DFT results

uncovered Ru(0001) compared with a SiOCH surrogate, methylated amorphous SiO₂ carrying 2.8 Si-bound CH₃ and 1.4 OH per nm², initial uptake of tricarbonyl(2,3-dimethylbutadiene)ruthenium after the inhibitor (dimethylamino)trimethylsilane (100 Pa; a layer with a one-molecule gap in each cell wherever it stays, which leaves SiOCH with none), 10 Pa precursor partial pressure; transition-state theory on optB88-vdW//r2SCAN+rVV10 (no better than guessing on published processes) (remark: r2SCAN+rVV10 missed its lab check on sticking probabilities; first steps on ideal surfaces, not a film's selectivity; one patch of a glass that a learned potential made; the slab may have a lower form; this approach missed its lab check on selectivity; uptake on Ru(0001) may be too high; uptake on SiOCH may be too low); log10 of the uptake rate ratio of Ru(0001) to SiOCH at 150 °C 10.5